First-principles data

ZrSnBa₂O₆ (P4/mmm, tetragonal) by PBEsol → bulk modulus B 158 GPa
Al₂PSb (P3m1, trigonal) by PET-OMAD-S (machine-learned potential) → E_f -0.27 eV per atom